Computed values

[r²SCAN] BaPtS₃ (P6₃/mmc, No. 194): r2SCAN gap without the coupling = 0.93 eV
[r2SCAN+U shifted to the HSE06 gap] Ni₆OF₁₁ (P1, No. 1): refractive index at 589 nm (at 44° from a) = 1.57, refractive index at 589 nm (at 41° from c) = 1.68, refractive index at 589 nm (at 46° from a) = 1.69
[r²SCAN] PtAu₂Zn₇ (P3m1, No. 156): permittivity at 633 nm (ε1) = -21, permittivity at 633 nm (ε2) = 8.0
[r2SCAN+rVV10] NaCdPSe4 (I-4): distance to the next valence band = 0.23 eV
[r²SCAN] Y2Pt2Si (C2/c): field gradient Vzz (Y) = 5.41 ×10²¹ V/m², field gradient's asymmetry (Y) = 0.93, field gradient Vzz (Si) = 0.79 ×10²¹ V/m², field gradient's asymmetry (Si) = 0.46
[r²SCAN] Cr₂V₄S₉ (C2/c, No. 15): electrons per atom (filled shells, Cr 3d) = 4.7, band centre from the Fermi level (filled shells, Cr 3d) = -2.65 eV, electrons per atom (filled shells, V 3d) = 3.7, band centre from the Fermi level (filled shells, V 3d) = -2.14 eV, electrons per atom (filled shells, S 3p) = 4.7, band centre from the Fermi level (filled shells, S 3p) = -3.57 eV
[r²SCAN] Y₃Mg₃PtZn₂ (P6̄2m, No. 189): mean Bader basin volume (Y) = 18.3 Å³, mean Bader basin volume (Mg) = 8.3 Å³, mean Bader basin volume (Pt) = 46.3 Å³, mean Bader basin volume (Zn) = 37.5 Å³
[r2SCAN+rVV10] Sr₂Pt₄Bi₃Sb (P4̄m2, No. 115): states at the Fermi level = 0.47 per eV per atom
[r2SCAN+U] Ce₃PuO₄Cl₄ (P4mm, No. 99): formation energy = -3.43 eV per atom
[r²SCAN] Fe₂Si₃ (P3̄m1, No. 164): computed band gap = 0.00 eV
[HSE06] ZnB₉N (R3̄m, No. 166): computed least direct gap = 2.11 eV, computed band gap with spin-orbit coupling = 1.28 eV
[r2SCAN+U] K2NiF4-type Rb₂NiF₄: elastic constant (C11) = 96.9 GPa, elastic constant (C12) = 30.4 GPa, elastic constant (C13) = 25.3 GPa, elastic constant (C33) = 81.0 GPa, elastic constant (C44) = 12.5 GPa, elastic constant (C66) = 32.4 GPa
[r²SCAN] SrMg₆Au₄ (P6̄m2, No. 187) (remark: metallic, and in good metals electrons carry most of the heat): bulk over shear modulus = 2.88, longitudinal sound speed = 3.59 km/s, transverse sound speed = 1.75 km/s, mean sound speed = 1.97 km/s, Debye temperature = 212 K, minimum lattice thermal conductivity = 0.52 W/(m K)
[r²SCAN] SrY₂F₈ (P4/mmm, No. 123): electron density of states mass = 0.87 m_e, effective density of conduction states at 300 K = 2e+19 per cm³, distance to the next conduction band = 0.24 eV, hole mass = 3.2 m_e, hole density of states mass = 4.2 m_e, effective density of valence states at 300 K = 2.2e+20 per cm³
[r2SCAN+rVV10] Cs₃BiU₂Se₉ (P3̄m1, No. 164): formation energy = -1.15 eV per atom
[r2SCAN+rVV10] K₄LiPa₃S₈ (R3̄m, No. 166): states at Fermi level with spin-orbit coupling = 0.40 per eV per atom
[r²SCAN] La₅InGa₂ (I4/mcm, No. 140): formation energy = -0.55 eV per atom
[r²SCAN] Sc₃RhGa₂AlSn₂ (Amm2, No. 38): states at the Fermi level = 0.29 per eV per atom
[r²SCAN] K₃Rh(C₂O₄)₂Cl₂·4H₂O (C2/m, No. 12): mean Bader basin volume (K) = 20.0 Å³, mean Bader basin volume (Rh) = 12.7 Å³, mean Bader basin volume (H) = 2.3 Å³, mean Bader basin volume (C) = 5.0 Å³, mean Bader basin volume (O) = 16.9 Å³, mean Bader basin volume (Cl) = 29.0 Å³
[r2SCAN+rVV10] Y₄Sb₃S (Cmmm, No. 65): states at the Fermi level = 0.24 per eV per atom
[r2SCAN+rVV10] Na2InAsTe4 (P2/m): field gradient Vzz (In) = 0.81 ×10²¹ V/m², field gradient's asymmetry (In) = 0.41, quadrupole coupling size (In) = 15.1 MHz, highest NQR line (In) = 2.48 MHz, field gradient Vzz (As) = -1.47 ×10²¹ V/m², field gradient's asymmetry (As) = 0.43
[r2SCAN+U] CuCr(PO₄)₂ (P2₁/m, No. 11): bulk modulus = 79 GPa
[r²SCAN] ZrRhPtIn (I4̄m2, No. 119): elastic constant (C11) = 223 GPa, elastic constant (C12) = 158 GPa, elastic constant (C13) = 153 GPa, elastic constant (C33) = 274 GPa, elastic constant (C44) = 77.5 GPa, elastic constant (C66) = 116 GPa
[r²SCAN] Mg₂(O₂)F₅ (Cmmm, No. 65): quadrupole coupling size (O) = 9.63 MHz, highest NQR line (O) = 2.87 MHz